Calculated properties

According to DFT-r2SCAN, Pd2AuGa (P4/mmm) has an ε1 at 633 nm of -7.2 and a dielectric loss factor ε″ at 633 nm wavelength of 12. At the DFT-r2SCAN level, Nb2W3 (I4/mmm) shows a modulus of elasticity in shear of 99.3 GPa, a tensile modulus of 264 GPa, a Poisson's ratio (μ) of 0.33, a crystal density of 14.7 g/cm3, a bulk modulus −V(∂P/∂V) of 257 GPa and an elastic anisotropy index Aᵁ of 0.28.